{"formula": "ferroelectric orthorhombic HfO2", "case": "Zr on the Hf site adjacent to N on the O site, charge 0, spin 1/2, on the O site with 3 Hf at a mean 2.10 Å, about C1 symmetry, nucleus: O with 4 Hf at 2.12 to 2.26 Å, 2.8 Å from the atom with the most spin", "xc": "DD-PBE0 on HSE06 geometries", "remark": "the electron may be partly the host's own", "isotropic ¹⁷O hyperfine coupling a [MHz]": -8.47, "axial ¹⁷O hyperfine coupling b (A∥ = a + 2b) [MHz]": -4.31, "quadrupole coupling eQVzz/h of ¹⁷O [MHz]": -1.13, "net spin on the atom (in its Voronoi cell) [electrons]": 0.025}
{"formula": "alpha-Al2O3", "sg": "R-3c", "case": "Hf on Al's site next to a vacancy of Al, charge -1, spin 1/2, about C1 symmetry, nucleus: O with 3 Al at 1.76 to 1.84 Å, 2.7 Å from the atom with the most spin", "xc": "hybrid DFT (HSE06)", "isotropic ¹⁷O hyperfine coupling a [MHz]": -4.02, "axial ¹⁷O hyperfine coupling b (A∥ = a + 2b) [MHz]": -4.17, "quadrupole coupling eQVzz/h of ¹⁷O [MHz]": 3.87, "field-gradient asymmetry η": 0.14, "net spin on the atom (in its Voronoi cell) [electrons]": 0.021, "net s spin on the atom (in its PAW sphere) [electrons]": 0.001}
{"formula": "monoclinic ZrO2", "case": "Si on the Zr site adjacent to Nb on the Zr site, charge -1, spin 1, about C1 symmetry, nucleus: O with 3 Zr at 2.15 to 2.22 Å and 1 Nb at 2.30 Å, 2.3 Å from the atom with the most spin", "xc": "PBEsol on HSE06 geometries", "isotropic ¹⁷O hyperfine coupling a [MHz]": 2.08, "axial ¹⁷O hyperfine coupling b (A∥ = a + 2b) [MHz]": 1.00, "quadrupole coupling eQVzz/h of ¹⁷O [MHz]": -1.49, "net spin on the atom (in its Voronoi cell) [electrons]": 0.043}